DFT results

Al3Y2Si2 (C2/m, no. 12) was studied in DFT (r2SCAN), where its enthalpy of formation equals -0.59 eV per atom.
GaInAg2GeO6 (C2, no. 5) was studied in DFT (PBEsol), where its enthalpy of formation equals -1.30 eV per atom.
Within OFR2, In3CuAg2 (P3m1, no. 156) (remark: doubtful: it includes the strain energy of another functional's geometry) is found to have an enthalpy of formation of 0.11 eV per atom.
RhIrZrMg (P-42m, no. 111) was studied in DFT (PBEsol), where its enthalpy of formation equals -0.72 eV per atom.